Compound & Case & Functional & Remark & Result \\
\hline
GaN (gallium nitride) & Pt substitutional on Ga (Pt$_{\mathrm{Ga}}$), charge 0, spin 3/2, about C3v symmetry, nucleus: Ga with 4 N at 1.95 to 1.96 Å, 5.17 Å from the atom with the most spin & r²SCAN on HSE06 geometries & the isotropic part lacks core polarization; in a test radical the isotropic part was over 25% off the all-electron value & isotropic hf interaction constant a of ⁶⁹Ga -2.01 MHz; dipolar hyperfine coupling T(⁶⁹Ga) (A∥ = A$_{iso}$ + 2T) 0.15 MHz \\
the reaction NbH3Cp2(g) + 2 SiHCl3(g) + 11/6 H2(g) → NbSi2(s) + CpH(g) + 5/3 CH3CCH(g) + 6 HCl(g) & - & r²SCAN+rVV10//rev-vdW-DF2 & this method missed its lab check, putting depositions too far uphill & ZPE-uncorrected reaction energy (electronic energies only) 6.60 eV; free energy change of the reaction at 200 °C, 1 bar of each gas 3.69 eV; free energy change of the reaction at 300 °C, 1 bar of each gas 3.07 eV; free energy change of the reaction at 400 °C, 1 bar of each gas 2.47 eV \\
an isolated pair of neutral Y and Sn atoms & lowest electronic state found, classical scattering by the repulsive part of the potential, by centre-of-mass energy & scalar-relativistic ωB97M-V & not checked against measurements & elastic momentum-transfer cross section Q$_m$ at 100 eV 5.41 Å²; elastic momentum-transfer cross section Q$_m$ at 300 eV 3.33 Å²; elastic momentum-transfer cross section Q$_m$ at 1000 eV 1.85 Å²; elastic momentum-transfer cross section Q$_m$ at 3000 eV 0.981 Å² \\
Mo(110)-(2×1) with 0.5 ML of O in threefold hollow sites & N atom (in C6H18N3Ti; bonded to 2 C and Ti, and to Mo of the surface) of the adsorbed product of the step Ti(NMe2)4 → Ti(NMe2)3* + NMe2*, at a coverage of 0.89/nm² & r²SCAN+rVV10 & the product may have lower forms & shortest N–C bond length 1.47 Å; length of the longest nitrogen–carbon bond 1.48 Å; N–Ti bond length 2.08 Å; d(N–Mo_surf) 2.35 Å; height z (z = 0 at the top heavy atom of the adsorbate-free surface) 1.4 Å \\
thermal ALD of IrAl on Al/Ir-terminated IrAl(110) from IrH(PF3)4, then AlH3(N(CH3)3) & doses: 10 Pa for 2 s then 100 Pa for 10 s, with 5 s purges & a mean-field microkinetic model on r²SCAN+rVV10//rev-vdW-DF2 (worse than guessing on published processes) & this model missed its lab check; growth from the precursor alone may be false; no growth of IrAl, with solid AlF3 favoured; that may be false, as this functional puts deposition too far uphill & net growth per cycle of aluminum at a deposition temperature of 100 °C 0.00 atoms/nm²; net growth per cycle of iridium at a deposition temperature of 100 °C 0.00 atoms/nm² \\
gas-phase dissociation Y(EtCp)3 → Y(EtCp)2 + EtCp & - & PBE0-D3(BJ)//ωB97X-D3(BJ) & not checked against measurements & bond dissociation energy at 0 K 3.90 eV \\
the gas-phase reaction GaF3(CO) → GaF3 + CO & - & ωB97M-V//PBE0-D3(BJ) & this method missed its lab check & enthalpy of bond dissociation at 298 K 45.8 kJ mol⁻¹; ΔG$_{rxn}$ at 298 K and 1 bar 8 kJ mol⁻¹; ΔG$_{rxn}$ at 500 K and 1 bar -19 kJ mol⁻¹; ΔG$_{rxn}$ at 700 K and 1 bar -46 kJ mol⁻¹ \\
Si dangling bond (backed by three O) with added OH near the interface of SiO2 on the polar faces of 4H-SiC & depth 4.6 Å from interface 1 into amorphous SiO$_2$, 4H-SiC Si face (0001) & DFT-r2SCAN & one site in one model; shallow levels aren't counted; a lower structure may be missing & lowest-energy charge state throughout the 4H-SiC gap 0.00 e \\
an O vacancy holding one H in amorphous InGaZnO4 of low density (4.75 g/cm³) & Fermi level at the conduction band minimum, against ½O2 and ½H2 & HSE06 (relaxed in HSE06) & a learned potential made the glass; not checked against measurements; some of its traps are shallow in r2SCAN, and may ionise in a larger cell & formation energy standard deviation among defect sites, charge -1 0.52 eV \\
3C-silicon carbide & Br substitutional on C (Br$_{\mathrm{C}}$), 1E20 defects/cc, defect charge +3, free-carrier scattering off & PBEsol (partly with r²SCAN force constants) + T-matrix and Boltzmann transport & the same calculation in r2SCAN missed its lab check on dopants that give free carriers; the defect's scattering is probably a little low; from a small supercell, whose images affect the defect strongly & mean defect-induced phonon scattering rate at 2 THz 0.76 ns⁻¹; mean defect-induced phonon scattering rate at 3 THz 7.3 ns⁻¹; mean defect-induced phonon scattering rate at 4 THz 110 ns⁻¹; mean defect-induced phonon scattering rate at 6 THz 120 ns⁻¹; mean defect-induced phonon scattering rate at 8 THz 130 ns⁻¹; mean defect-induced phonon scattering rate at 12 THz 89 ns⁻¹ \\
the gas-phase reaction AlMe2(OEt) → AlMe2 + OEt & - & ωB97M-V//PBE0-D3(BJ) & not checked against measurements & enthalpy of bond dissociation at 298 K 489.8 kJ mol⁻¹; ΔG$_{rxn}$ at 298 K and 1 bar 439 kJ mol⁻¹; ΔG$_{rxn}$ at 500 K and 1 bar 403 kJ mol⁻¹; ΔG$_{rxn}$ at 700 K and 1 bar 366 kJ mol⁻¹ \\
uncharged aqueous species [Fe(C$_6$H$_5$O$_7$)(H$_2$O)$_3$] & octahedral, sextet, ligand bound by 1 alcohol O and 2 carboxyl O, protonated at carboxyl O; ligand, in any protonation state: citrate & B3LYP-D4/C-PCM with no outer waters & - & O–H bond length for the most positively charged H 0.972 Å; ZPE 503.1 kJ mol⁻¹; CN_Fe 6 \\
gas-phase dissociative ionization e⁻ + GaMe2(NH2) → GaMe(NH2) + CH3⁺ + 2 e⁻ & - & B2GP-PLYP-D3(BJ)//ωB97X-D3(BJ) & not checked against measurements & thermochemical threshold E$_{th}$(0 K) 13.01 eV \\
m-hafnium oxide & Bi substitutional on Hf (Bi$_{\mathrm{Hf}}$) & r²SCAN with HSE06 band edges & this method missed its lab check & highest stable charge state 1 e; lowest stable defect charge state -1 e \\
a-InGaZnO (In:Ga:Zn = 1:1:4) & O atom (bonded to 1 In and 3 Zn; 3.88 Å from the defect) at interstitial H (charge +1; as a hydroxyl; nearest metals Ga at 2.5 Å, Zn at 2.5 Å, Zn at 2.6 Å, Zn at 2.7 Å and In at 2.8 Å) & LAK on r²SCAN geometries & such values missed their lab check; a learned potential made the glass & oxygen-17 quadrupolar coupling C_Q 2.72 MHz \\
Si (silicon) & Y interstitial (Y$_{\mathrm{i}}$), charge 0, spin 3/2, about Td symmetry, nucleus: Si with 4 Si at 2.35 Å, 5.97 Å from the atom with the most spin, mean of 12 alike & DD-PBE0 on HSE06 geometries & the ground state is unsure; probably depends on the cell's size; the isotropic part lacks core polarization & ²⁹Si isotropic hf coupling (A$_{xx}$ + A$_{yy}$ + A$_{zz}$)/3 -6.26 MHz; ²⁹Si anisotropic HFCC A$_{aniso}$ (A∥ = A$_{iso}$ + 2A_aniso) -0.20 MHz \\